Relaxed structures from a DFT study of B on Ga's site at the As core of the 90° Shockley partial in GaAs (F-43m)

They can include metastable forms and reference structures, such as a clean host or a free molecule. Learned potentials proposed many of the starting structures, and made any amorphous part.

The defect in the dipole's cell (As288BGa287, charge -2), relaxed in r2SCAN:
576
Lattice="19.6274 -19.6999 0.0151 21.968 19.6999 -0.0305 0 0 16.0337" pbc="T T T"
As 10.973 -10.283 0.006
As 20.324 -6.987 0
Ga 22.644 -6.154 -0.003
Ga 29.519 -6.197 0.001
Ga 8.598 -6.121 0.006
As 8.506 -3.662 0.008
As 22.769 -3.697 0.001
Ga 3.811 -2.865 0.004
Ga 18.197 -2.878 -0.004
Ga 25.089 -2.86 -0.006
As 18.531 -0.432 -0.003
As 25.356 -0.408 -0.005
Ga 1.119 0.412 0.009
Ga 7.912 0.4 0.048
As 21.131 2.869 -0.005
As 28.093 2.864 0.005
Ga 30.498 3.624 0.049
Ga 16.639 3.746 -0.006
Ga 23.462 3.705 -0.002
As 30.564 6.109 0.018
As 16.709 6.18 -0.004
As 23.576 6.162 -0.007
Ga 32.918 6.913 -0.017
Ga 19.001 6.991 -0.009
Ga 25.905 6.982 -0.001
As 19.023 9.436 -0.011
As 25.942 9.443 -0.011
Ga 14.433 10.206 0.008
Ga 21.32 10.263 -0.018
Ga 28.27 10.264 -0.003
As 14.408 12.635 0.041
As 28.246 12.728 -0.018
Ga 31.937 -2.968 0.058
As 3.46 -0.414 0.069
As 32.255 -0.572 0.271
Ga 13.889 0.616 0.266
Ga 11.644 0.61 1.298
As 12.244 -3.575 1.845
Ga 12.181 -6.061 1.934
Ga 35.121 -2.932 1.903
As 34.671 -0.549 1.855
As 10.964 2.933 1.888
Ga 8.701 7.022 1.937
As 19.965 15.974 1.929
Ga 22.253 16.811 1.947
As 16.953 -16.837 1.986
Ga 19.257 -16 1.998
As 19.157 -13.544 2
As 26.043 -13.5 1.98
Ga 14.45 -12.776 2.001
Ga 21.463 -12.72 1.999
As 14.46 -10.285 1.997
As 21.437 -10.264 1.999
As 28.31 -10.247 1.98
Ga 30.622 -9.491 1.991
Ga 9.817 -9.405 2.015
Ga 16.793 -9.449 2.005
Ga 23.741 -9.43 1.999
As 30.62 -7.068 1.994
As 16.841 -6.977 2.012
As 23.778 -6.979 1.999
As 9.831 -6.908 2.005
Ga 19.179 -6.161 2.007
Ga 26.086 -6.165 1.992
As 5.026 -3.667 2.016
As 19.31 -3.7 2.016
As 26.199 -3.714 1.985
Ga 21.649 -2.863 2.007
Ga 28.514 -2.918 1.977
Ga 14.69 -2.817 1.975
As 28.725 -0.462 1.953
As 21.921 -0.409 2.017
Ga 17.502 0.403 2.031
Ga 24.252 0.436 1.998
Ga 39.283 0.411 1.953
As 4.234 2.873 1.99
As 17.711 2.861 2
As 24.601 2.881 2.008
Ga 34.133 3.496 1.967
Ga 20.013 3.695 2.005
Ga 26.97 3.692 2.021
Ga 6.487 3.758 1.953
Ga 13.207 3.823 1.961
As 34.09 6.023 1.972
As 13.266 6.243 1.991
As 20.124 6.151 1.997
As 27.067 6.158 2.008
Ga 29.422 6.948 2.031
Ga 15.573 6.984 1.998
Ga 22.432 6.986 1.998
As 15.582 9.417 2.006
As 22.47 9.444 1.991
As 29.455 9.436 2.004
Ga 17.861 10.267 1.978
Ga 24.784 10.275 1.993
As 17.816 12.72 1.957
As 24.76 12.735 1.983
Ga 20.108 13.529 1.971
Ga 27.078 13.572 1.989
As 21.973 19.27 1.966
Ga 32.898 -6.246 2.066
As 32.877 -3.82 2.127
Ga 7.348 -2.793 2.055
As 15.21 -0.405 2.057
Ga 4.655 0.425 2.056
As 31.679 2.731 2.058
As 7.038 -0.337 2.194
Ga 31.053 0.307 2.202
As 11.755 -0.364 3.628
Ga 35.83 0.386 3.819
As 36.238 -3.757 3.949
Ga 11.194 -2.755 3.906
As 38.185 -0.437 3.94
Ga 27.663 0.392 3.942
Ga 9.852 3.807 3.917
As 9.842 6.239 3.934
As 20.425 -16.828 4.004
Ga 22.717 -15.997 4.01
As 15.673 -13.553 4.002
As 22.612 -13.545 4.005
Ga 17.991 -12.725 4.005
Ga 24.903 -12.718 3.999
As 10.981 -10.283 4.011
As 17.972 -10.265 4.005
As 24.867 -10.271 4.001
Ga 27.163 -9.468 3.99
Ga 13.303 -9.404 3.993
Ga 20.291 -9.443 4.004
As 20.336 -6.985 4.006
As 27.169 -7.036 3.998
As 13.326 -6.911 3.974
Ga 29.479 -6.316 3.995
Ga 22.652 -6.151 4.003
Ga 15.684 -6.119 4.015
Ga 8.676 -6.008 4.017
As 29.486 -3.905 3.98
As 15.784 -3.651 4.028
As 22.783 -3.697 4.002
As 8.7 -3.498 4.024
Ga 3.771 -2.876 4
Ga 18.169 -2.858 4.022
Ga 25.105 -2.871 3.992
As 3.449 -0.419 4.006
As 25.35 -0.418 3.999
Ga 1.13 0.418 3.983
Ga 14.053 0.394 4.044
As 28.14 2.826 4.02
As 35.422 2.826 3.971
As 14.277 2.87 3.951
As 21.138 2.873 4.013
As 7.568 3.001 3.983
Ga 16.575 3.678 3.995
Ga 23.468 3.71 4.011
Ga 37.739 3.686 3.962
As 16.678 6.131 3.998
As 30.593 6.072 4.042
As 23.585 6.172 4.004
Ga 32.939 6.914 3.984
Ga 12.134 7.025 3.994
Ga 18.973 6.971 3.993
Ga 25.915 7 4.006
As 19.002 9.426 3.982
As 12.13 9.451 3.999
As 25.963 9.469 3.997
Ga 14.438 10.212 4.01
Ga 21.301 10.255 3.989
Ga 28.298 10.307 3.998
As 14.425 12.638 4.027
As 21.267 12.709 3.977
As 28.304 12.791 3.989
Ga 16.692 13.503 3.984
Ga 23.565 13.538 3.98
As 23.439 15.989 3.961
Ga 18.859 16.809 3.957
Ga 31.709 -3.031 4.149
As 18.507 -0.412 4.088
Ga 20.848 0.421 4.054
Ga 30.58 3.57 4.076
Ga 8.072 0.612 4.28
As 31.201 -0.629 4.62
Ga 10.309 0.602 5.321
As 28.934 -0.602 5.775
As 34.868 -0.47 5.862
Ga 39.31 0.419 5.943
As 10.935 2.928 5.899
As 16.956 -16.83 6.008
Ga 19.262 -16.001 6.013
As 19.158 -13.543 6.014
As 26.038 -13.499 6.019
Ga 14.504 -12.718 6.007
Ga 21.464 -12.722 6.013
As 21.435 -10.265 6.012
As 28.31 -10.251 5.995
As 14.486 -10.245 5.997
Ga 30.613 -9.468 6.02
Ga 9.821 -9.41 6.016
Ga 16.817 -9.431 6.009
Ga 23.738 -9.435 6.005
As 16.863 -6.97 6.005
As 23.772 -6.985 6.01
As 30.613 -7.04 6.025
As 9.831 -6.913 6.018
Ga 32.916 -6.283 6.048
Ga 19.199 -6.155 6.011
Ga 26.08 -6.185 6.007
Ga 12.178 -6.062 5.999
As 4.985 -3.693 6.003
As 19.338 -3.7 6.011
As 26.165 -3.739 6.009
As 12.232 -3.572 5.998
Ga 28.473 -3.002 5.975
Ga 21.682 -2.864 6.016
Ga 35.106 -2.935 5.973
Ga 7.298 -2.813 6.004
As 22.001 -0.416 6.033
Ga 4.471 0.415 6.047
Ga 24.33 0.433 6.029
As 4.222 2.878 6.006
As 17.685 2.861 6.009
As 24.619 2.882 6.012
Ga 13.225 3.719 5.965
Ga 19.997 3.695 6.007
Ga 26.982 3.692 5.999
Ga 34.243 3.662 6.009
Ga 6.488 3.759 6.012
As 34.153 6.132 5.995
As 13.251 6.168 5.984
As 20.109 6.158 6.003
As 27.075 6.158 6.006
Ga 8.704 7.01 5.957
Ga 15.551 6.958 5.999
Ga 22.422 6.985 6.001
Ga 29.426 6.962 6.019
As 15.575 9.396 6.006
As 22.459 9.443 5.996
As 29.456 9.445 6.002
Ga 17.866 10.231 5.992
Ga 24.773 10.269 5.995
As 17.84 12.674 5.98
As 24.743 12.727 5.987
Ga 20.118 13.527 5.985
Ga 27.06 13.555 5.983
As 20.012 15.979 5.971
Ga 22.289 16.821 5.978
As 22.02 19.283 5.973
As 32.892 -3.856 6.09
Ga 14.645 -2.787 6.054
As 6.752 -0.4 6.085
Ga 17.317 0.415 6.081
As 31.913 2.798 6.097
As 14.924 -0.335 6.198
Ga 32.613 0.405 6.318
As 10.199 -0.388 7.629
Ga 10.815 -2.778 7.904
Ga 35.953 0.359 7.865
Ga 9.866 3.777 7.92
As 20.42 -16.828 8.026
Ga 22.711 -15.996 8.024
As 15.673 -13.546 8.019
As 22.618 -13.537 8.02
Ga 17.992 -12.72 8.021
Ga 24.901 -12.672 8.012
As 10.985 -10.269 8.028
As 17.972 -10.256 8.019
As 24.882 -10.228 8.012
Ga 13.316 -9.428 8.007
Ga 20.293 -9.435 8.019
Ga 27.187 -9.421 8
As 13.36 -6.951 7.983
As 20.341 -6.975 8.021
As 27.218 -6.975 8.013
Ga 29.526 -6.18 8.029
Ga 8.598 -6.121 8.021
Ga 15.71 -6.146 8.013
Ga 22.663 -6.145 8.021
As 36.24 -3.796 8.001
As 8.503 -3.662 8.022
As 15.842 -3.688 8.009
As 22.805 -3.686 8.025
As 29.593 -3.726 8.025
Ga 3.797 -2.865 8.028
Ga 18.206 -2.872 8.018
Ga 25.14 -2.855 8.027
As 18.543 -0.427 8.02
As 25.557 -0.414 7.967
As 38.257 -0.447 7.956
Ga 1.128 0.416 8.044
Ga 20.868 0.419 8.014
Ga 27.978 0.413 7.963
As 35.436 2.799 8.01
As 7.622 2.882 7.992
As 21.133 2.873 8.009
As 28.194 2.862 7.981
As 14.351 3.001 8.002
Ga 23.465 3.708 8.007
Ga 37.742 3.689 7.999
Ga 16.633 3.752 8.011
As 30.601 6.104 8.016
As 9.835 6.212 7.957
As 16.704 6.186 8.009
As 23.575 6.165 8.005
Ga 32.946 6.932 8.008
Ga 12.132 6.993 7.987
Ga 18.993 7.005 8.009
Ga 25.905 6.982 8.004
As 12.129 9.425 7.999
As 25.941 9.444 7.999
As 19.012 9.453 8.011
Ga 14.436 10.193 8.011
Ga 21.312 10.271 8.002
Ga 28.268 10.268 8.002
As 14.424 12.619 8.03
As 21.275 12.722 7.997
As 28.244 12.732 7.992
Ga 16.699 13.471 7.984
Ga 23.576 13.548 7.995
As 23.456 16.001 7.998
Ga 18.857 16.789 7.982
As 3.464 -0.412 8.094
Ga 7.908 0.399 8.066
Ga 30.603 3.614 8.054
Ga 31.918 -3.02 8.155
Ga 13.882 0.618 8.284
As 32.487 -0.633 8.58
Ga 11.639 0.61 9.316
As 34.75 -0.652 9.728
As 12.244 -3.573 9.861
As 10.962 2.932 9.906
As 16.956 -16.838 10.032
Ga 19.26 -15.997 10.033
As 19.159 -13.542 10.025
As 26.043 -13.497 10
Ga 14.459 -12.769 10.027
Ga 21.466 -12.715 10.023
As 14.466 -10.279 10.019
As 21.445 -10.258 10.021
As 28.307 -10.243 10.002
Ga 30.611 -9.479 10.017
Ga 9.819 -9.4 10.033
Ga 16.799 -9.444 10.026
Ga 23.75 -9.419 10.022
As 30.611 -7.051 10.031
As 16.848 -6.973 10.031
As 23.797 -6.966 10.024
As 9.832 -6.904 10.022
Ga 19.188 -6.155 10.026
Ga 12.182 -6.058 9.952
Ga 26.108 -6.144 10.022
As 5.026 -3.669 10.032
As 19.328 -3.694 10.033
As 26.244 -3.69 10.034
Ga 21.672 -2.856 10.023
Ga 14.689 -2.815 9.99
As 22.001 -0.407 10.012
Ga 17.498 0.407 10.044
Ga 24.374 0.424 9.98
Ga 39.276 0.411 9.99
As 4.235 2.875 10.011
As 17.71 2.866 10.014
As 24.627 2.878 9.998
Ga 34.138 3.512 10.031
Ga 20.012 3.701 10.015
Ga 26.994 3.678 10
Ga 6.487 3.76 9.972
Ga 13.204 3.823 9.979
As 34.103 6.034 10.008
As 13.265 6.241 10.01
As 20.121 6.157 10.009
As 27.078 6.15 9.999
Ga 8.7 7.025 9.958
Ga 15.573 6.983 10.014
Ga 22.431 6.988 10.01
Ga 29.424 6.964 10.015
As 15.582 9.414 10.02
As 22.469 9.445 10.005
As 29.455 9.447 10.003
Ga 17.86 10.264 10.02
Ga 24.783 10.274 10.004
As 17.818 12.715 10.026
As 24.759 12.734 9.999
Ga 20.107 13.528 10.002
Ga 27.078 13.57 10.004
As 19.959 15.974 10.021
Ga 22.249 16.812 10.005
As 21.967 19.271 9.997
Ga 32.921 -6.341 10.073
As 32.9 -3.94 10.149
Ga 35.126 -3.058 10.06
Ga 28.57 -2.888 10.064
Ga 7.347 -2.793 10.071
As 15.208 -0.403 10.071
As 28.912 -0.441 10.053
Ga 4.657 0.426 10.081
As 31.692 2.796 10.111
As 7.039 -0.337 10.214
Ga 31.23 0.377 10.398
As 11.754 -0.364 11.644
Ga 11.194 -2.755 11.922
As 38.095 -0.448 11.934
Ga 9.852 3.807 11.935
As 20.435 -16.826 12.029
Ga 22.725 -15.99 12.032
As 15.639 -13.603 12.027
As 22.621 -13.535 12.026
Ga 17.965 -12.752 12.027
Ga 24.913 -12.7 12.02
As 10.979 -10.281 12.032
As 17.96 -10.284 12.024
As 24.888 -10.247 12.022
Ga 20.283 -9.451 12.024
Ga 13.3 -9.407 12.015
Ga 27.186 -9.425 12.014
As 20.338 -6.989 12.024
As 27.216 -6.981 12.027
As 13.326 -6.912 11.992
Ga 29.523 -6.197 12.04
Ga 15.682 -6.12 12.032
Ga 22.656 -6.147 12.023
Ga 8.676 -6.007 12.033
As 15.784 -3.651 12.041
As 22.798 -3.69 12.023
As 8.702 -3.498 12.038
Ga 3.783 -2.876 12.023
Ga 18.169 -2.856 12.03
Ga 25.124 -2.855 12.028
As 3.446 -0.421 12.029
As 25.423 -0.405 12.019
Ga 35.642 0.209 11.982
Ga 1.125 0.416 12.011
Ga 20.868 0.418 12.034
Ga 27.76 0.429 12.026
As 35.346 2.697 12.036
As 14.279 2.868 11.966
As 21.146 2.872 12.014
As 28.116 2.873 12.03
As 7.57 3.001 12
Ga 37.677 3.619 12.004
Ga 16.575 3.68 12.012
Ga 23.479 3.704 12.009
As 16.678 6.134 12.018
As 30.567 6.139 12.04
As 9.843 6.239 11.951
As 23.59 6.166 12.008
Ga 32.929 6.916 12.011
Ga 12.133 7.025 12.012
Ga 18.976 6.964 12.013
Ga 25.921 6.991 12.006
As 12.131 9.45 12.014
As 19.007 9.416 12.01
As 25.966 9.461 12.003
Ga 14.445 10.186 12.034
Ga 21.306 10.25 12.009
Ga 28.298 10.304 12.008
As 21.271 12.702 12.002
As 28.306 12.788 12.001
Ga 16.672 13.522 12.048
Ga 23.57 13.531 12.001
As 23.457 15.984 11.991
Ga 18.786 16.808 12.038
As 29.63 -3.76 12.073
As 18.52 -0.411 12.086
Ga 14.053 0.393 12.058
Ga 30.507 3.67 12.089
As 14.433 12.601 12.058
As 36.127 -3.727 12.24
Ga 31.928 -2.958 12.173
As 32.377 -0.586 12.332
Ga 8.075 0.612 12.299
Ga 10.312 0.602 13.338
Ga 39.244 0.392 13.948
As 10.937 2.927 13.916
As 16.947 -16.852 14.024
Ga 19.253 -16.008 14.028
As 19.151 -13.551 14.031
As 26.048 -13.49 14.035
Ga 14.442 -12.783 14.025
Ga 21.46 -12.722 14.03
As 14.458 -10.292 14.013
As 21.437 -10.263 14.029
As 28.329 -10.232 14.011
Ga 16.792 -9.46 14.024
Ga 9.817 -9.407 14.035
Ga 23.742 -9.423 14.021
Ga 30.632 -9.436 14.03
As 16.848 -6.991 14.02
As 23.785 -6.97 14.028
As 30.654 -7 14.039
As 9.83 -6.911 14.035
Ga 19.185 -6.167 14.024
Ga 12.177 -6.062 14.016
Ga 26.095 -6.146 14.027
As 5 -3.699 14.02
As 19.323 -3.709 14.021
As 26.213 -3.694 14.036
As 12.232 -3.572 14.014
B 35.123 -3.043 14.016
Ga 21.663 -2.869 14.022
Ga 28.528 -2.883 14.047
Ga 7.308 -2.814 14.021
As 34.836 -0.927 13.996
As 21.976 -0.42 14.027
As 28.827 -0.438 14.046
Ga 24.294 0.436 14.012
As 4.233 2.881 14.023
As 17.69 2.859 14.022
As 24.601 2.885 14.024
Ga 34.078 3.504 14.029
Ga 13.228 3.716 13.98
Ga 20.007 3.686 14.016
Ga 26.955 3.71 14.029
Ga 6.496 3.766 14.028
As 34.082 6.026 14.012
As 20.118 6.146 14.017
As 13.254 6.165 13.999
As 27.063 6.171 14.023
Ga 8.713 7.025 13.972
Ga 15.554 6.956 14.024
Ga 22.431 6.974 14.014
Ga 29.409 6.979 14.044
As 15.576 9.394 14.039
As 22.467 9.432 14.011
As 29.449 9.456 14.023
Ga 17.867 10.223 14.017
Ga 24.782 10.258 14.009
As 17.837 12.664 14.014
As 24.752 12.716 14.002
Ga 20.114 13.521 14.005
Ga 27.067 13.547 14
As 20.02 15.972 13.991
Ga 22.292 16.823 13.995
As 21.981 19.28 13.984
Ga 32.966 -6.241 14.073
As 33.154 -3.814 14.109
Ga 14.645 -2.788 14.068
As 6.756 -0.402 14.102
Ga 4.477 0.416 14.062
Ga 17.323 0.414 14.085
As 31.644 2.761 14.086
As 14.929 -0.336 14.209
Ga 31.196 0.299 14.224
As 10.203 -0.388 15.646
As 36.12 -3.723 15.793
Ga 10.818 -2.778 15.921
Ga 35.841 0.231 15.945
Ga 9.868 3.777 15.935
Ga 18.788 16.792 15.943
As 20.424 -16.83 16.033
Ga 22.713 -15.997 16.035
As 15.644 -13.584 16.029
As 22.619 -13.539 16.032
Ga 17.967 -12.741 16.033
Ga 24.9 -12.674 16.025
As 17.956 -10.275 16.032
As 24.881 -10.231 16.026
Ga 13.304 -9.441 16.019
Ga 20.278 -9.447 16.031
Ga 27.186 -9.426 16.013
As 13.354 -6.961 15.997
As 27.213 -6.983 16.024
Ga 15.702 -6.154 16.026
As 29.631 -3.761 16.021
As 15.835 -3.695 16.023
As 38.205 -0.454 15.976
Ga 20.851 0.418 16.02
Ga 27.681 0.427 15.993
As 35.38 2.703 15.98
As 7.626 2.883 16.008
As 14.355 2.999 16.018
Ga 37.683 3.643 15.99
As 9.838 6.212 15.97
Ga 12.135 6.992 15.998
As 12.133 9.422 16.006
As 21.283 12.714 16.009
Ga 16.659 13.526 15.973
Ga 23.582 13.542 16.007
As 23.477 15.995 15.998
